out-diffusion of fluorine at the (110) face of rhodium, 1.6 F/nm², most stable site at 2.15–4.3 Å depth → most stable site at depth ≤ 2.15 Å by BEEF-vdW + harmonic transition-state theory on rescaled rev-vdW-DF2 geometries and vibrations (remark: not checked against measurements) => lg(k/s⁻¹) at 200 °C 12.8, lg(k/s⁻¹) at 300 °C 12.9, lg(k/s⁻¹) at 400 °C 12.9